Computed values

Fe3Pt6Mn2Ni in C2/m was studied in GGA-PBEsol (remark: not the ground state), where its average bond length from Ni to its 12 closest atoms equals 2.661 Å and its average bond length from Mn to its 12 closest atoms equals 2.687 Å.
Within TM, CdPtSn2O6 in Cmmm is found to have a density of states N(E) averaged over approximately E_F ± 0.2 eV of 0.076 states/eV per atom.